First-principles data

Formula & Space group & Theory & Reflectance (450 nm) [%] & Reflectance (550 nm) [%] & Reflectance (633 nm) [%] & Reflectance (650 nm) [%] \\
\hline
Pt4Rh5 & I4/mmm & r2SCAN meta-GGA & 75 & 80 & 80 & 80 \\
Ru2V3Nb & Cmmm & r2SCAN meta-GGA & 63 & 63 & 64 & 64 \\
TiVSnC & P-3m1 & r2SCAN meta-GGA & 46 & 44 & 47 & 49 \\
B2 CdSr & - & r2SCAN meta-GGA & 59 & 60 & 58 & 57 \\